| crystal | symmetry | system | observed | theory | remark | result |
|---|---|---|---|---|---|---|
| ZnSnO<sub>3</sub> (zinc tin trioxide) | C2/m | - | - | rigid-ion Morse (force field) | - | average volume per atom 12.1 A^3/atom |
| Ag<sub>3</sub>AuIn<sub>4</sub>N<sub>4</sub>I<sub>4</sub> | C2 | - | - | DFT-PBE | - | average volume per atom 25.1 A^3/atom |
| C15 NaAu<sub>2</sub> | - | neutral Na vacancy (V<sub>Na</sub>), 24-atom host supercell | - | DFT-PBE | - | average nearest-neighbor outward relaxation at the defect site -0.031 Å; maximum displacement of a host atom from its unrelaxed position 0.206 Å |
| Ga2AsSb | P3m1 | - | - | DFT-PBEsol | - | average volume per atom 25.8 A^3/atom |
| WMo | - | (001) film, ~10 Å thick ({211} of the parent cubic lattice), outermost W replaced by Nb | - | DFT (r2SCAN) | - | WF 3.60 eV |
| stishovite (SiO2) | P42/mnm | Ge substituting for Si, 1 in 8 | - | DFT (LDA) | doubtful: it includes the strain energy of another functional's geometry | substitution energy 3.31 eV |
| Ra (radium) | - | (110) film, thickness: approx. 11 Å | - | DFT (r2SCAN) | - | WF 2.31 eV |
| In4GaAs2Bi3 | I-4m2 | (100) surface, 4.6 Å film | - | DFT-PBE | - | ionization potential 4.26 eV |
| Ge2SeTe | P21/m | sheet, 2 layers | - | HSE06@PBE | doubtful: the cells may differ in a second way, such as a distortion that only some of them made, so their differences needn't come from the stated change | calculated bandgap 0.67 eV |
| PdTa<sub>2</sub>Se<sub>5</sub> | - | sheet | - | WC | - | calculated highest occupied to lowest unoccupied eigenvalue gap 0.000 eV |
| InGa<sub>3</sub>AlP<sub>5</sub> (11-20) | R3m | 7.8-Å-thick slab | - | DFT (LDA) | - | conduction band minimum below the vacuum level 4.37 eV |
| 1T-TaS2 | P-3m1 | sheet, 2 layers | - | PBE+D3(BJ) | - | energy of cleavage 0.61 J m-2 |
| KNaSe | F-43m | - | - | DFT-PBE | - | bulk elastic modulus 19 GPa |
| KNaF<sub>2</sub> (11-20) | R-3m | 7.0-Å-thick slab | - | HSE06@PBE | - | conduction band minimum below the vacuum level 0.89 eV |
| CaPd<sub>5</sub> | P6/mmm | Au replacing Pd (Au<sub>Pd</sub>) (8-fold site), on 1 of 30 sublattice sites | - | DFT (r2SCAN) | - | average DOS within approximately ±0.4 eV of the Fermi level 0.766 states/eV per atom |
| InGaP<sub>2</sub> (11-20) | R-3m | 5.6-Å-thick slab | - | DFT-PBEsol | - | average nearest-neighbour interatomic distance 2.535 Å; extent of the slab's atomic coordinates along the surface normal 3.947 Å; shortest nearest-neighbor distance 2.456 Å |
| TaVC<sub>2</sub> | R-3m | W replacing Ta (W<sub>Ta</sub>), on 1 of 7 sublattice sites | - | DFT-PBEsol | - | average DOS within approximately ±0.4 eV of the Fermi level 0.431 states/eV per atom |
| HfNF | F-43m | - | - | DFT (r2SCAN) | - | average volume per atom 11.3 A^3/atom |
| Co3IrGa12 | Amm2 | - | - | DFT (LDA) | - | average DOS within approximately ±0.4 eV of the Fermi level 0.354 states/eV per atom |
| LiZn | - | (111) film, ~11 Å thick, outermost Li replaced by Au | - | PBEsol+D3(BJ) | - | WF 4.48 eV |
| rock-salt lead(II) selenide | Fm-3m | neutral Se on the Pb site (Se<sub>Pb</sub>), lead-rich, 32 atoms/cell | - | DFT-PBEsol | doubtful: it includes the strain energy of another functional's geometry | E<sub>f</sub> 3.77 eV |
| HfZrGeSiO<sub>8</sub> | I-4 | - | - | DFT-PBE | doubtful | hole effective mass (harmonic mean over directions) 1.552 mₑ |
| GaAlAs2 | R3m | (11-20) surface, 4.0 Å film | - | SevenNet-l3i5 (machine-learned potential) | - | surface energy σ 0.51 J m-2 |
| WRu3O8 | P2/m | neutral O vacancy (site 2 of 4), 24-atom cell | - | AM05 | - | average DOS within approximately ±0.4 eV of the Fermi level 0.660 states/eV per atom |
| Y<sub>2</sub>InN<sub>3</sub> | Pmmm | - | - | DFT (r2SCAN) | - | calculated bandgap 1.00 eV |
| Zn<sub>2</sub>SSe | R3m | neutral Se on the S site (Se<sub>S</sub>) (site 2 of 2), 32-atom supercell, referenced to the pure elements | - | DFT-PBEsol | - | E<sub>f</sub> 0.29 eV |
| Sb<sub>2</sub>SeTe<sub>2</sub> (010) | Pm | 14.7-Å-thick slab | - | PET-OMat-S (machine-learned potential) | - | surface energy σ 0.32 J m-2 |
| Hf2GeSiO8 | C2 | Nb substituting for Hf (site 2 of 2), 1 in 4 | - | PET-OMat-S (machine-learned potential) | - | substitution energy 4.02 eV |
| Ga<sub>2</sub>PSb | P3m1 | Si replacing Ga (Si<sub>Ga</sub>) (next to 3 P and 1 Sb), on 1 of 18 sublattice sites | - | DFT (r2SCAN) | - | average DOS within approximately ±0.4 eV of the Fermi level 0.151 states/eV per atom |
| hcp Co | P63/mmc | (10-10) surface, 8.5 Å film | Co (β (HCP), P63/mmc): mean surface energy 2.1 J/m² | DFT-PBEsol | - | surface energy σ 2.71 J m-2 |
| GaSb (gallium(III) antimonide) | - | - | - | PET-MAD-S 1.6 (machine-learned potential) | - | average volume per atom 28.9 A^3/atom |
| Sn<sub>2</sub>CGe (11-20) | P3m1 | 7.9-Å-thick slab | - | DFT-PBEsol | - | ionization potential 4.51 eV |